Calculated properties

Q: What does r2SCAN+D3(BJ) give for monoclinic Al₄In₂Ga₂Te₃Se₅ (Pm)?
A: The mean distance from Al to its 4 nearest neighbours is 2.528 Å.

Q: What does DFT (r2SCAN) give for monoclinic In₅Al₃P₃Sb₅ (Pm)?
A: The mean distance from Al to its 4 nearest neighbours is 2.592 Å.